DFT results

free-standing HfO2 slab (parent phase: tetragonal P42/nmc, orientation: (110), cation layers: 6), indexing cell 3.6 Å × 3.6 Å × 5.2 Å, O-to-NH substitution density of 2 per 26 Å² per side | PBEsol on r2SCAN+rVV10 geometries (remark: not checked against measurements; it may have no barrier to the lower form; the bare film was held to its symmetry; only metastable) | substitution energy relative to the clean slab, per O replaced by NH, with NH3 as reactant and H2O as by-product (negative if exothermic) 0.932 eV
Co monomer on Ag(111) | r2SCAN+rVV10 | d_min(adatom–Ag) at the saddle point of the lowest-energy hopping path 2.50 Å | adatom height at the transition state of the easiest hop, relative to the clean surface's outermost atom 1.85 Å | q_Bader(TS), lowest-barrier hop 0.21 e | absolute value of the Hirshfeld-projected spin moment on the adatom, easiest-hop TS 2.16 μB